Calculated properties

PBEsol gives Zn₅BeSe₆ [P3m1, #156] a static permittivity of 10. HSE06 gives Sn2PtSSe5 [P3m1] (at 4 GPa) a calculated band gap of 0.3 eV. r²SCAN predicts that HfCa₆S₈ [Fm-3m, #225] has a lattice constant a of 11.30 Å, a density of 3.111 g/cm³ and a mean distance to the nearest neighbour of 2.710 Å. r²SCAN+D3(BJ) predicts that InGaTe2 [R3m] (remark: without LO-TO splitting) has a top optical phonon of 279 cm⁻¹. vdW-DF-C09 gives InAlLa₂Sr₄O₂ [I4/mmm, #139] an energy of formation of -1.5 eV per atom. HISS gives Si4GeSn3 [Pmm2] a volume of 25 Å³ per atom. HSE06 gives GeSi₄C₅ [P3m1, #156] (remark: doubtful: it includes the strain energy of another functional's geometry) an energy of formation of -0.2 eV per atom. PBEsol predicts that GaNaGeSe₃S [P1, #1] has a bulk modulus of 22 GPa. PBEsol predicts that Zr2TiSb [P4/mmm] has a density of states within about 0.2 eV of the Fermi level of 1.114 states/eV per atom, a mean Fermi velocity of 3.244 10⁵ m/s, a shear modulus (Hill average) of 40.98 GPa, a Young's modulus (Hill average) of 110.1 GPa, an elastic constant C11 of 133.0 GPa and an elastic constant C12 of 113.9 GPa. r²SCAN gives Al₂Cu₂SeSTe₂ [C2, #5] (uniaxial strain ∥ [010]: +1.5%) an energy relative to the unstrained cell of 0.812 meV/atom and a uniaxial stress, positive in tension of 0.749 GPa. rev-vdW-DF2 predicts that In3Ga5As8 [R3m] (remark: doubtful: it includes the strain energy of another functional's geometry) has an energy of formation of -0.2 eV per atom. TM gives CaSe₃ [Cmcm, #63] a volume of 26 Å³ per atom. r²SCAN gives Al₂CO (aluminum monoxycarbide) [R-3m, #166] a mean electron mass of 0.31 electron masses. LDA predicts that FeNi5 [Cmmm] (on the lattice of PdNi5) has a net moment of 1.0 μB per atom. MACE-MPA-0 (machine-learned potential) gives Al₂WTi₃ [P4/mmm, #123] a volume of 16 Å³ per atom. AM05+SOC gives zinc blende tin carbide an energy of mixing from C and Sn in the Fd-3m structure of 775.0 meV/atom. DD-RSH-CAM gives Ca₂Sr₂Sb₂S [I4/mmm, #139] (at the lattice parameters of Sr₂Ca₂Bi₂S) a calculated band gap of 1.6 eV. Stillinger-Weber (force field) gives Zn4Se3Te [Cm] a bulk modulus of 74 GPa. r²SCAN predicts that In2SiO [I-42d] has an energy of formation of -0.5 eV per atom. r²SCAN gives AlCoGe [P4/nmm, #129] ((110) biaxial strain, ε = +2%) a density of states within about 0.2 eV of the Fermi level of 0.344 states/eV per atom, a spin polarisation near the Fermi level of 19.21 %, a largest spin moment on one atom of 0.678 μB, an energy relative to the unstrained cell of 9.955 meV/atom and a mean in-plane stress, positive in tension of 5.432 GPa. PBEsol gives GaYO₃ [R-3c, #167] (at the lattice parameters of LaGaO₃) (remark: without LO-TO splitting) a top optical phonon of 627 cm⁻¹. LDA predicts that Rb2LiIrI6 [P-3m1] (remark: doubtful) has a hole mass (harmonic mean over directions) of 1.967 m_e. HSE06 predicts that ScGa₃Zn₂O₈ [R-3m, #166] (at the lattice parameters of Zn₂Ga₃AlO₈) has a calculated band gap of 4.9 eV. PBEsol gives Hg₂La₃ [I4/mmm, #139] a bulk modulus of 38 GPa.